First-principles data

We ran HSE on C on S's site beside C on S's site in the same plane in free-standing monolayer 2H-WS2 and found that its most stable charge with Fermi level in mid gap is 0.00 e, its highest stable charge is 0.00 e and its lowest stable charge is -1 e.
We ran HSE on Ag adatom on a freestanding 1T-phase HfS₂ monolayer and found that its most stable charge with Fermi level in mid gap is 1 e, its highest stable charge is 1 e and its lowest stable charge is 0.00 e.
We ran r2SCAN+rVV10 on a nearest-neighbor O_Te–O_Te pair on opposite sides of a free-standing 2H-MoTe₂ monolayer and found that its most stable charge with Fermi level in mid gap is 0.00 e.